First-principles data

h-BN (P63/mmc), Be on B's site next to C on N's site, at the measured lattice, charge 0, spin 1, about C2v symmetry, nucleus: B with 3 N at 1.41 to 1.47 Å, 3.05 Å from the atom with the most spin, mean of 2 alike by PBEsol on HSE06 geometries (remark: the ground state is unsure) => isotropic ¹¹B hyperfine coupling a -1.73 MHz, axial ¹¹B hyperfine coupling b (A∥ = a + 2b) 0.45 MHz, quadrupole coupling eQVzz/h of ¹¹B 3.50 MHz, net spin on the atom (in its Voronoi cell) 0.006 electrons